Calculated properties

HISS predicts that tungsten substituting for gallium together with added hydrogen near the amorphous HfO$_{2}$/amorphous InGa$_{3}$Zn$_{2}$O$_{8}$ interface (a-InGa$_{3}$Zn$_{2}$O$_{8}$ side of interface 1, d = 5.8 Å) (remark: one site in one model; shallow levels aren't counted; includes a wider rearrangement of the stack) has a preferred charge state for a Fermi level at the valence band top of amorphous InGa$_{3}$Zn$_{2}$O$_{8}$ of 4 e and a stable charge state at the CBM of amorphous InGa$_{3}$Zn$_{2}$O$_{8}$ of 3 e.
DFT-HSE06 gives near-interfacial V_O defect with one N atom added, a-Al$_{2}$O$_{3}$ on a-InGa$_{3}$Zn$_{2}$O$_{8}$ (a-InGa$_{3}$Zn$_{2}$O$_{8}$ side of interface 1, d = 0.3 Å) (remark: one site in one model; shallow levels aren't counted; a nearby site is lower; a lower state of another sort isn't counted; includes a wider rearrangement of the stack) a preferred charge state for a Fermi level at the valence band top of amorphous InGa$_{3}$Zn$_{2}$O$_{8}$ of 4 e and a stable charge state at the CBM of amorphous InGa$_{3}$Zn$_{2}$O$_{8}$ of -1 e.